An electron trapped by its own lattice distortion in LaYTe3 in Cmcm was studied in r2SCAN+rVV10 (remark: no self-trapped carrier was found), where its trapping energy equals 0.00 eV. Mg vacancy in MgCdSi2P4 in I-4 (in the growth that favours it most) was studied in r2SCAN with HSE06 band edges, where its formation energy with Fermi level in mid gap equals 2.13 eV. CaHf4S8 (10-11) in R-3m (terminated by 2 S, with 2 Hf beneath) was studied in r2SCAN meta-GGA, where its work function equals 5.18 eV. V_S in Rb2Ag4S3 in C2/m (4i site, fractional coordinates 0.03, 0, 0.77, growth regime where this defect forms most readily) was studied in r2SCAN with HSE06 band edges (remark: further charges may be stable), where its formation energy with Fermi level at valence band top (charge +2) equals 0.76 eV, its formation energy with Fermi level at valence band top (charge +1) equals 1.18 eV and its formation energy with Fermi level at valence band top (charge 0) equals 1.57 eV.